Calculated properties

| Compound | Space group | Theory | ε_inf | Vibrational part of the static dielectric constant | Optical index n | Linear birefringence | Normal-incidence reflectivity from ε_∞ | Electronic polarisability [Å³ per formula unit] |
|---|---|---|---|---|---|---|---|---|
| ZnCr2O4 (zinc chromite) | Fd-3m, no. 227 | r2SCAN+U and HSE06 | 4.38 | 4.82 | 2.09 | 0.000 | 0.125 | 9.14 |